tetragonal PbSe (lead selenide) [I4/mmm] | LDA | incompressibility: 60 GPa [experiment: PbSe (cubic, Fm-3m): bulk modulus = 54 GPa (from single-crystal elastic constants)]